{"formula": "In2O3 in the amorphous phase", "case": "O atom (bonded to 5 In; to 4 In without the defect; 2.83 Å from the defect) at an O vacancy (charge +2; the missing O was bonded to 4 In; nearest metals In at 2.1 Å, In at 2.2 Å, In at 2.3 Å, In at 2.7 Å and In at 3.5 Å)", "xc": "DFT (r2SCAN)", "remark": "such values missed their lab check; a learned potential made the glass; the structure isn't a minimum in HSE06; includes a lasting rearrangement of the glass", "C_Q(¹⁷O) [MHz]": -1.52, "asymmetry parameter η of the electric field gradient tensor": 0.89}